We ran r2SCAN on ZrCuAu [I4mm] (remark: the magnetic order is undecided) and found that its maximum atomic magnetic moment μ_max is 0.20 μB, its saturation magnetisation μ_0M_s is 0.08 T, its magnitude of the spin polarisation of the Fermi-level density of states is 30 % and its energy gain of the FM state over the most stable alternative spin configuration is -1 meV per magnetic atom. We ran r2SCAN on FeCo5 [P4/mmm] and found that its maximum atomic magnetic moment μ_max is 2.99 μB, its saturation magnetisation μ_0M_s is 2.16 T, its magnitude of the spin polarisation of the Fermi-level density of states is 64 % and its energy gain of the FM state over the most stable alternative spin configuration is 225 meV per magnetic atom. When TaFe4Ir [P3m1] is calculated with r2SCAN, the maximum atomic magnetic moment μ_max is 3.07 μB, the saturation magnetisation μ_0M_s is 1.50 T, the magnitude of the spin polarisation of the Fermi-level density of states is 19 % and the energy gain of the FM state over the most stable alternative spin configuration is 95 meV per magnetic atom. When Zr2TaCo2 [I4/mmm] is calculated with revTPSS, the maximum atomic magnetic moment μ_max is 1.10 μB, the saturation magnetisation μ_0M_s is 0.00 T, the magnitude of the spin polarisation of the Fermi-level density of states is 0.00 % and the energy gain of the FM state over the most stable alternative spin configuration is -13 meV per magnetic atom. We ran r2SCAN+U on Li3Ni4SbO8 [C2/m] and found that its maximum atomic magnetic moment μ_max is 1.68 μB, its saturation magnetisation μ_0M_s is 0.31 T and its energy gain of the FM state over the most stable alternative spin configuration is -49 meV per magnetic atom. We ran r2SCAN on Fe11Si5 [I4/mmm] (remark: the magnetic order is undecided) and found that its maximum atomic magnetic moment μ_max is 2.82 μB, its saturation magnetisation μ_0M_s is 1.09 T, its magnitude of the spin polarisation of the Fermi-level density of states is 43 % and its energy gain of the FM state over the most stable alternative spin configuration is 12 meV per magnetic atom. When Li3Ni5O10 [P1] is calculated with r2SCAN+U+rVV10, the maximum atomic magnetic moment μ_max is 1.65 μB, the saturation magnetisation μ_0M_s is 0.00 T and the energy gain of the FM state over the most stable alternative spin configuration is -3 meV per magnetic atom. We ran r2SCAN+rVV10 on Mn4Co5Ga [P4/mmm] and found that its maximum atomic magnetic moment μ_max is 3.12 μB, its saturation magnetisation μ_0M_s is 0.00 T, its magnitude of the spin polarisation of the Fermi-level density of states is 0.00 % and its energy gain of the FM state over the most stable alternative spin configuration is -5 meV per magnetic atom.